Computed values

monoclinic HfO2, In_Hf–Cu_i center, charge +1, spin 1/2, about C1 symmetry, nucleus: O with 1 Cu at 1.93 Å and 3 Hf at 2.15 to 2.21 Å, 1.93 Å from the atom with the most spin by HSE06 -> isotropic ¹⁷O hyperfine coupling a -40.5 MHz, axial ¹⁷O hyperfine coupling b (A∥ = a + 2b) -15.8 MHz, quadrupole coupling eQVzz/h of ¹⁷O -3.13 MHz, field-gradient asymmetry η 0.88, net spin on the atom (in its Voronoi cell) 0.086 electrons, net s spin on the atom (in its PAW sphere) 0.005 electrons